crystal & symmetry & case & method & remark & result \\
\hline
H interstitial in amorphous In-Ga-Zn-O (In:Ga:Zn = 4:2:3) & - & 168-atom supercell, sample 5 & DD-PBE0 + transition-state theory with r²SCAN prefactors & a learned potential made the glass; the activation energy is too high, to judge by measurements & common logarithm of the pre-exponential diffusion constant D₀ in cm² s⁻¹, charge state +1, 100 to 400 °C -0.4 \\
N,F-codoped polar orthorhombic Hf0.5Zr0.5O2 (Pca2_1) with N on 3.12% and F on 3.12% of the anion sites & - & zero stress, one Hf16Zr16O60N2F2 SQS supercell, coherent switching path through the t-phase & GGA-PBEsol & not checked against measurements & energy barrier for polarization reversal 62.2 meV per formula unit; energy of the switched state referenced to the as-built state, dopants staying on the same sites 1.0 meV per formula unit; half the switched polarization along c 51.4 μC/cm² \\
GeSe2 with an amorphous structure & - & one Ne atom, at one cell's bottleneck, in a ring of 10 Ge and 10 Se atoms, centred 2.53 Å from the nearest atom of the undisturbed glass, closest contact Ne to Se 2.77 Å & PBE0-D3(BJ) on r²SCAN+rVV10 geometries & not checked against measurements; a learned potential made the glass; the top is approximate, as no saddle converged & gas permeation barrier, taken as the maximum insertion energy along the easiest path through the glass with respect to the free gas 0.41 eV; diffusion energy barrier ΔE_diff (top of the easiest pathway through the glass, with the lowest-energy site as zero) 0.48 eV \\
ferroelectric orthorhombic hafnia & - & Y-H pair (Y_Hf–H_i), charge +1, C1 symmetry, local vibrational mode: the 2nd highest of 2, a bend or wag of H across its bond to O & HSE06 at r²SCAN's lattice & - & harmonic vibrational wavenumber 980 cm-1 \\
amorphous SiO2 surface with 4.1 OH groups per nm² & - & band of the Si-O stretch of OH bonded to Si (mixed with the motion of the slab's own bonds; one mode per cell) at the reacting site after the step O-H* + O-SiCl3* → (O)2SiCl2* + HCl (earlier: SiCl4 binds at O-H and loses Cl as HCl), lateral cell size 1.5 nm² & rev-vdW-DF2 & such values missed their lab check in r2SCAN+rVV10; one small patch, and a learned potential made the glass; the product may have lower forms & ω_harm 999 cm-1 \\
the aqueous cleavage of the Si-Br bond of Si(SiH3)3-Br (a cluster model of silicon after a halogen's etch) by HF2⁻ & - & no further explicit waters, etchant at 1 mol/L, associative path & ωB97M-V/C-PCM//B3LYP-D4 & this method missed its lab check; no saddle was found, so a constrained structure stands in for it; with so few waters the separated reactants lie too high, so the etchant seems too reactive & first transition-state free energy with respect to infinitely separated reactants (silicon–fluorine bond formation and hydrogen transfer, 25 °C) 23.1 kJ/mol; free energy of the second transition state (Si–Br bond breaking) relative to the isolated reactants at 25 °C -41.4 kJ/mol \\
B4 ZnO & - & substitutional Tc impurity at the Zn site, ground-state structure at each charge state q & HSE & the spin is unsure; not checked against measurements & trap level Et − Ev (2+/3+) 1.28 eV; pressure coefficient of ε(+3/+2) − EV -40 meV/GPa; pressure dependence of the (+3/+2) level depth below EC, d(EC − ET)/dP 56 meV/GPa \\
β-silicon nitride & - & B-Mg pair (B_Si–Mg_Si), charge 0, spin 1/2, about C1 symmetry, nucleus: Mg with 4 N at 1.90 to 2.06 Å, part of the defect, 2.06 Å from the atom with the most spin & r²SCAN on HSE06 geometries & - & magnesium-25 quadrupole coupling constant eQV_zz/h 17.2 MHz; local spin population from Voronoi analysis 0.002 electrons \\
calcium-doped Hf0.5Zr0.5O2 in the polar Pca2_1 phase, Ca on 6.25% of cation sites with compensating V_O on 3.12% of O sites & - & (111)-oriented film at 0% epitaxial strain, biaxial, one Hf15Zr15Ca2O62 special quasirandom structure, uniform switching through the t-phase & r²SCAN+rVV10 & not checked against measurements; the tetragonal structure is distorted & energy barrier for polarization reversal 47.2 meV per formula unit; energy of the switched state referenced to the as-built state, dopants staying on the same sites 40.8 meV per formula unit; half the switched polarization along c 43.6 μC/cm²; projection of the spontaneous electric polarisation onto the film normal 25.3 μC/cm² \\
lutetium-doped Hf0.5Zr0.5O2 in the polar Pca2_1 phase, Lu on 6.25% of cation sites with compensating V_O on 1.56% of O sites & - & epitaxially strained to the (001) plane of the polar phase at 0% biaxial strain, in its own lowest-energy orientation, single Hf15Zr15Lu2O63 SQS & r²SCAN+rVV10 & not checked against measurements & shortest lattice parameter of the pseudocubic cell 5.051 Å; middle pseudocubic lattice parameter 5.086 Å; longest pseudocubic lattice parameter 5.255 Å \\
4H-SiC & P63mc & Au on Si's site, 4H polytype, charge +1, spin 1, on the hexagonal site of Si, about Cs symmetry, nucleus: C with 3 Si at 1.86 Å and 1 Au at 2.14 Å, with the most spin & DD-PBE0 on HSE06 geometries & the ground state is unsure & isotropic ¹³C hyperfine coupling constant 19.6 MHz; dipolar ¹³C hyperfine coupling constant T (A∥ = a_iso + 2T) 16.3 MHz; local spin population from Voronoi analysis 0.369 electrons \\
Al(CH3)F2* → AlF2* + CH3* step on Al-terminated D0₂₃ ZrAl3(110) & - & - & r²SCAN+rVV10//rev-vdW-DF2 & this method puts whole depositions too far uphill & reaction energy for separately adsorbed reactants and products 0.61 eV \\